Computed values

According to DFT-r2SCAN, manganese at the bismuth position in Bi2Ge3O9 (P63/m) (1 in 4) has a net magnetic moment of the simulation cell (spin only) of 4 μ_B and a largest on-site spin moment of 3.308 μ_B.